According to RPBE, cubic boron arsenide [F-43m, No. 216] (under isotropic tensile stress) (remark: not checked against measurements) has an ideal hydrostatic tensile strength (first peak of the true stress) of 20.5 GPa and an engineering mean linear strain at the peak stress of 16 %.